Simulation summary

a-GaZnO (Ga:Zn = 1:5), O atom (neighbours Zn at 1.94 Å (which has 4 O), Zn at 1.97 Å (4 O), Zn at 1.98 Å (4 O), Zn at 2.05 Å (3 O); 2.85 Å from the defect) at an O vacancy (charge 0; the missing O was bonded to 4 Zn; nearest metals Zn at 1.3 Å, Zn at 1.7 Å, Zn at 1.8 Å, Zn at 2.9 Å and Zn at 3.5 Å) by r2SCAN (remark: such values missed their lab check; a learned potential made the glass) → ¹⁷O QCC (C_Q) 2.10 MHz, η<sub>Q</sub> 0.51
gaseous In2(C4H7O3)2(Me)4 in the saturated vapor over solid In2(C4H7O3)2(Me)4 (C4H7O3 has SMILES COC(=O)C(C)[O-]), molecular crystal, space group P21 by r2SCAN-D4//rev-vdW-DF2 (remark: the same calculation in rev-vdW-DF2 missed its lab check on differences between like compounds; melting and decomposition are ignored; this method overstates metal-organics' vapor pressures, on average over tenfold) → equilibrium mole fraction at the temperature corresponding to a vapor pressure of 1 mmHg 1